Calculated properties

crystal & symmetry & theory & result \\
\hline
ScZrPdZn & P4mm, #99 & r2SCAN meta-GGA & Fermi-level density of states 0.61 per eV per atom \\
Ti$_{3}$RhPdIn$_{3}$ & P$\bar{6}$, #174 & r2SCAN meta-GGA & elastic tensor component C$_{11}$ 206 GPa; elastic tensor component C$_{12}$ 96.5 GPa; elastic tensor component C$_{13}$ 94.3 GPa; elastic tensor component C$_{33}$ 147 GPa; elastic tensor component C$_{44}$ 61.9 GPa \\
Tb$_{6}$CoTe$_{2}$ & Pmc2$_{1}$, #26 & r²SCAN+rVV10 & PDOS(E$_{F}$) of terbium 5d orbitals per eV per atom of Tb 0.80; PDOS(E$_{F}$) of cobalt 3d orbitals per eV per atom of Co 0.45; PDOS(E$_{F}$) of tellurium 5s orbitals per eV per atom of Te 0.007; PDOS(E$_{F}$) of tellurium 5p orbitals per eV per atom of Te 0.052 \\
HfCoC & P-62m & r2SCAN meta-GGA & theoretical band gap including spin-orbit coupling 0.00 eV \\
Na$_{2}$BaCaBr$_{6}$ & R3, #146 & r²SCAN+rVV10 & energy above the convex hull 52 meV per atom; cohesive energy (E$_{coh}$) 3.68 eV/atom; theoretical density 3.57 g/cm3 \\
SrLa$_{2}$Ag$_{2}$Al$_{7}$ & R$\bar{3}$m, #166 & r2SCAN meta-GGA & unscreened intraband plasma energy 3.96 eV; lowest principal unscreened plasma frequency 3.47 eV; lowest plasmon energy 12.73 eV; quasi-static Q$_{LSPR}$ (−ε$_{1}$/ε$_{2}$) at 633 nm 0.14; opaque-surface solar absorptance α$_{sol}$ 38 %; luminous transmittance of a 10 nm thick film 16 % \\
C$_{19}$H$_{12}$F$_{6}$O & Pc, #7 & r²SCAN+rVV10 & 2p orbital population per F atom (occupied states) 5.1; DOS-weighted average of E − E$_{VBM}$ over occupied F 2p states -6.32 eV \\
Sc$_{4}$SnBiTe$_{2}$ & P2/m, #10 & r²SCAN+rVV10 & volume 25.7 A^3/atom \\